With r2SCAN meta-GGA, we obtain for Au at an interstitial site (Au_{i}) in w-AlN (in the q = +1 charge state) a d(Au–N) to the closest N atom of 1.95 Å, a distance between Au and its 2nd closest neighboring N atom of 2.08 Å, a d(Au–Al) to the closest Al atom of 2.22 Å and a distance between Au and its 2nd closest neighboring Al atom of 2.36 Å.